DFT results

1. bare a-InGaZnO₄, surface O atom (bonded to Ga, Zn and In, and to Sn of the adsorbate; 1.7 Å below the adsorbate-free surface's top heavy atom) beside intact adsorbed Sn(NMe2)4, adsorbed at a surface density of 0.86 × 10¹⁴ per cm²: PBEsol ΔSCF on r2SCAN+rVV10 geometries (remark: its lab check passed, but had no case like this; one small patch, and a learned potential made the glass) O 1s core-electron binding energy (CEBE) from the adsorbate-free substrate's vacuum level on a scale anchored to one measured line 536.13 eV, ΔEB(O 1s) relative to the substrate line 0.05 eV
2. amorphous SiO₂ with 4.1 OH/nm², reaction [C5H9O2]* + HfCl4 → Cl* + [C5H9O2]HfCl3 at a full inhibitor layer of pivalic acid (bound by tBuCOOH + OH* → C5H9O2* + H2O; 2.8 per nm²), lateral cell area 1.45 nm², under 10 Pa of gas: transition-state theory on optB88-vdW//r2SCAN+rVV10 (remark: not checked against measurements; a higher saddle may lie on the way; one patch of a glass that a learned potential made; the slab has a lower form; with estimated vibrations) log10 of net reaction events per site per second at 150 °C, disregarding competing reactions -0.7, log10 of net reaction events per site per second at 250 °C, disregarding competing reactions -0.4, log10 of net reaction events per site per second at 350 °C, disregarding competing reactions -0.4